[DFT (r2SCAN)] Al segregant at the coincidence interface between Cu(111) and β-Si₃N₄(0001), one solute per 0.50 nm² of interface, lattice-matched at 9:1 surface cells with a 0° twist, mismatch strain of -0.3% and -0.3% taken up by Si₃N₄ (remark: not checked against measurements; an idealized interface, with no sites tried inside the Si3N4; the fracture surfaces are metastable; may not be fully relaxed; the conductor would break within itself first; holds only for this coverage, as the guest rebuilds the face; includes a transfer of charge that parted faces wouldn't have): ΔE_seg^s, bulk Cu substitutional site → Si₃N₄ fracture surface (negative if segregation is favored) = -1.51 eV
[PBE0-D3(BJ)//ωB97X-D3(BJ)] gas-phase dissociative ionization e⁻ + Co(NH2)(cod) → Co(NH2) + cod⁺ + 2 e⁻, cod: 1,5-cyclooctadiene (remark: not checked against measurements): thermochemical threshold Eth(0 K) = 10.41 eV
[hybrid DFT (HSE06)] HfSiO4 (I41/amd), Si on Hf's site next to Si on Hf's site, in its lowest form at each charge (remark: not checked against measurements): (0/2−) defect level above the top of the valence band = 4.05 eV, pressure dependence of the (0/-2) level above EV, d(ET − EV)/dP = 68 meV/GPa, pressure dependence of the (0/-2) level depth below EC, d(EC − ET)/dP = -44 meV/GPa
[harmonic transition-state theory on rev-vdW-DF2] the reaction AlH3* + NiCl2* → AlH3Cl* + NiCl* on Al-terminated Ni2Al3(10-11) (remark: this method missed its lab check on barriers): log10(kf/s⁻¹) at 200 °C, per site at unit coverages = 6.9, log10(kf/s⁻¹) at 300 °C, per site at unit coverages = 8.0, log10(kf/s⁻¹) at 400 °C, per site at unit coverages = 8.7, common logarithm of the rate constant of the back reaction in s⁻¹ per site, at 300 °C and unit coverages = 8.0
[r2SCAN-D4/SMD//B3LYP-D4] aqueous-phase reaction Si(GeH₃)₃-OH + OH⁻ breaking the Si-O bond (cluster model of SiGe), 3 additional explicit water molecules, 1 M etchant, associative mechanism (remark: this method missed its lab check): Gibbs free energy barrier at 25 °C (largest rise from the reactants or any preceding minimum) = 57.6 kJ/mol, lg(k/s⁻¹) per bond from Eyring theory at 25 °C and c(etchant) = 1 mol/L = 2.7
[DFT (r2SCAN)] HfZrO4 (Pc), N on O's site next to N on O's site, an ordered alloy, in its lowest form at each charge (remark: the spin is unsure; not checked against measurements): Ω_rel for q = +2 with EF at the valence-band maximum = 7.9 Å³, relaxation volume for q = +2, EF at the CBM = 12.0 Å³, dE_f/dε_∥ ((001) biaxial strain, tension positive, charge state +2, EF = E_VBM) = -112 meV/%, formation energy change per unit tensile strain under [100] uniaxial stress, q = +2, EF at the valence band maximum = -31 meV/%
[DFT (r2SCAN)] F on O's site in amorphous InGaZnO4 (cooled at 270 K/ps), at an O site originally bonded to Ga at 1.80 Å, In at 2.16 Å, In at 2.17 Å, Fermi level at the conduction band minimum, against ½F2 and ½O2 (remark: a learned potential made the glass; not checked against measurements; one site in one model; includes a lasting rearrangement of the glass): formation energy at charge +1 = -1.13 eV
[rev-vdW-DF2] Si_S defect in a free-standing 1T-ZrS₂ monolayer (remark: depends on the cell's size; a carrier spreads over the cell; one charge is never the lowest in HSE06 (negative U); such values missed their lab check): (0/−) defect level above the top of the valence band = 1.69 eV, (0/−) defect level below the bottom of the conduction band = -0.56 eV, charge-state transition energy E(0/-1) on the absolute vacuum scale = -4.90 eV